First-principles data

Within DD-PBE0 on HSE06 geometries, the Ti_Hf–Sc_Hf center in orthorhombic hafnium oxide (HfO₂) [Pca2₁] (charge 0, spin 1/2, about C1 symmetry, nucleus: Hf with 7 O at 2.02 to 2.30 Å, 2.3 Å from the atom with the most spin) (remark: hardly checked against measurements for such a metal; a lower, rearranged state exists; the electron may be partly the host's own; the isotropic part lacks core polarization) is found to have a ¹⁷⁷Hf isotropic hyperfine parameter a_iso of -12.9 MHz and a ¹⁷⁷Hf dipolar HFC A_dip (A∥ = A_iso + 2A_dip) of -0.53 MHz.